DFT-PBEsol run on Sc5Ga3 [C2/m], In substituting for Ga (site 2 of 2), 1 in 12 finished: substitution energy = 0.49 eV
DFT-HSE06 run on Cs3PtO4 [I4/mmm], substitutional F impurity at the O site (F_{O}), site fraction 1/16 (remark: doubtful: the cells may differ in a second way, such as a distortion that only some of them made, so their differences needn't come from the stated change) finished: substitution energy = -3.90 eV
r²SCAN+SOC run on MoSi2-type Ti2Pd [I4/mmm], substitutional Y impurity at the Ti site (Y_{Ti}), site fraction 1/18 (remark: doubtful: it includes the strain energy of another functional's geometry) finished: substitution energy = 1.01 eV
PET-OMAD-S (machine-learned potential) run on ZrMoSe3Te [P3m1], substitutional As impurity at the Se site (As_{Se}) (site 2 of 3), site fraction 1/12 (remark: doubtful: it includes the strain energy of another functional's geometry) finished: substitution energy = 1.19 eV
DFT-r2SCAN run on rock-salt InSe [Fm-3m], substitutional Ru impurity at the In site (Ru_{In}), site fraction 1/16 (remark: doubtful) finished: substitution energy = 0.87 eV
DFT-r2SCAN run on PtCu3 [Pm-3m], substitutional Mg impurity at the Pt site (Mg_{Pt}), site fraction 1/8 finished: substitution energy = 0.22 eV
DFT (LDA) run on YScCS [R3m], substitutional Si impurity at the C site (Si_{C}), site fraction 1/13 (remark: doubtful: it includes the strain energy of another functional's geometry) finished: substitution energy = 0.91 eV
DFT-r2SCAN run on Pt2Te3 [C2/m], substitutional Ge impurity at the Pt site (Ge_{Pt}) (next to 3 Pt and 3 Te), site fraction 1/12 finished: substitution energy = 1.36 eV
DFT-PBEsol run on ordered SrPd2P1.5Sb0.5 [P-4m2], substitutional Sn impurity at the Sb site (Sn_{Sb}), site fraction 1/4 finished: substitution energy = 0.00 eV
DFT (LDA) run on SiTe2 [C2/c], In substituting for Si, 1 in 12 finished: substitution energy = -0.15 eV
PET-OMAD-S (machine-learned potential) run on Ca3YAl8 [P3m1], substitutional Sn impurity at the Al site (Sn_{Al}) (site 3 of 4), site fraction 1/24 finished: substitution energy = -0.29 eV
DFT-HSE06 run on TaNb2N3 [Imm2], substitutional W impurity at the Nb site (W_{Nb}) (site 2 of 2), site fraction 1/8 finished: substitution energy = 2.03 eV
DFT-r2SCAN run on 2H-WTe2, substitutional As impurity at the W site (As_{W}), site fraction 1/8 (remark: doubtful: it includes the strain energy of another functional's geometry) finished: substitution energy = 2.41 eV
DFT-PBEsol run on Sr2MgGa3Al4 [C222], substitutional Ca impurity at the Sr site (Ca_{Sr}), site fraction 1/6 finished: substitution energy = 0.18 eV
DFT-HSE06 run on clinopyroxene MgGeO3 [C2/c], Ni substituting for Mg (site 1 of 2), 1 in 8 finished: substitution energy = 2.84 eV
DFT-PBEsol run on In7GaAs4Sb4 [Pm], Se substituting for As (site 4 of 4), 1 in 8 (remark: doubtful) finished: substitution energy = -0.40 eV
r²SCAN+rVV10 run on Cd3HgZn3Te7 [R3m], substitutional Mg impurity at the Zn site (Mg_{Zn}) (site 1 of 3), site fraction 1/9 (remark: doubtful: it includes the strain energy of another functional's geometry) finished: substitution energy = -1.07 eV
r²SCAN+SOC run on ZrCu2Ga [P6_3/mmc], substitutional Ti impurity at the Zr site (Ti_{Zr}), site fraction 1/8 finished: substitution energy = 0.63 eV
DFT-r2SCAN run on In4Al3P2As5 [P1], substitutional Si impurity at the As site (Si_{As}) (site 2 of 5), site fraction 1/10 (remark: doubtful) finished: substitution energy = 1.91 eV
PET-OMat-S (machine-learned potential) run on Nb4NiAs [P4/mcc], substitutional Ta impurity at the Nb site (Ta_{Nb}), site fraction 1/16 finished: substitution energy = 0.00 eV
DFT-PBEsol run on layered LiNbO2, substitutional Au impurity at the Nb site (Au_{Nb}), site fraction 1/8 finished: substitution energy = 7.71 eV
DFT-r2SCAN run on fergusonite GdNbO4, substitutional Au impurity at the Nb site (Au_{Nb}), site fraction 1/4 finished: substitution energy = 12.32 eV
DFT-r2SCAN run on 2H-SnS2 [P-3m1], substitutional Co impurity at the Sn site (Co_{Sn}), site fraction 1/9 (remark: doubtful: it includes the strain energy of another functional's geometry) finished: substitution energy = 1.34 eV
PET-OMat-S (machine-learned potential) run on La2Ir3Ga [R-3m], substitutional Pt impurity at the Ir site (Pt_{Ir}), site fraction 1/12 finished: substitution energy = -0.65 eV
DFT-HSE06 run on ordered AlAs0.75Sb0.25 [Amm2], substitutional Sn impurity at the Sb site (Sn_{Sb}), site fraction 1/4 (remark: doubtful: it includes the strain energy of another functional's geometry) finished: substitution energy = 1.57 eV
SevenNet-0 (machine-learned potential) run on Pd3In7 [Im-3m], substitutional Hf impurity at the In site (Hf_{In}) (7-fold site), site fraction 1/28 finished: substitution energy = 0.18 eV
PET-OMAD-S (machine-learned potential) run on MgAuZn2 [I4/mmm], Al substituting for Zn, 1 in 16 finished: substitution energy = 0.13 eV
DFT (LDA) run on Ga5Al2Sb7 [P1], substitutional Si impurity at the Ga site (Si_{Ga}) (site 1 of 3), site fraction 1/10 (remark: doubtful: it includes the strain energy of another functional's geometry) finished: substitution energy = 1.32 eV
DFT-HSE06 run on chalcopyrite AgAlS2, substitutional Ti impurity at the Al site (Ti_{Al}), site fraction 1/8 (remark: doubtful: it includes the strain energy of another functional's geometry) finished: substitution energy = -0.16 eV
r²SCAN-L run on orthorhombic perovskite PbZrO3 [Pbam], substitutional Sb impurity at the Pb site (Sb_{Pb}) (8-fold site), site fraction 1/8 (remark: doubtful: it includes the strain energy of another functional's geometry) finished: substitution energy = 2.15 eV
r²SCAN+rVV10+SOC run on HfZrAg [I4mm], substitutional Na impurity at the Zr site (Na_{Zr}), site fraction 1/9 (remark: doubtful: it includes the strain energy of another functional's geometry) finished: substitution energy = 2.22 eV
optB86b-vdW run on SnGe5Si2 [I-4], Sb substituting for Sn, 1 in 5 (remark: doubtful: it includes the strain energy of another functional's geometry) finished: substitution energy = 0.58 eV